Simulation summary

1. NbHf2MoC4 (Cmm2): MACE-MPA-0 (machine-learned potential) (remark: without LO-TO splitting) highest Γ-point phonon frequency 520 cm^-1
2. tetragonal GeYSbS₄ (I4̄m2, tetragonal): SevenNet-l3i5 (machine-learned potential) (remark: without LO-TO splitting) highest Γ-point phonon frequency 246 cm^-1